Calculated properties

We ran r²SCAN on CaBi₂ScO₆ (#146) and found that its net magnetic moment μ is 0.10 μB/atom.

When Y₄ScIn₂ (#166) is calculated with r²SCAN, the bare plasma frequency ω_pl is 2.20 eV, the root mean square (RMS) electron velocity on the Fermi surface is 2.56 ×10⁵ m/s, the resistivity–mean free path product (ρλ) is 27.9 ×10⁻¹⁶ Ω m², the minimum unscreened plasma frequency is 2.08 eV, the ħω_p (max) is 2.42 eV and the electrical resistivity times electron mean free path (ρ·λ) for transport along the best axis is 23.9 ×10⁻¹⁶ Ω m².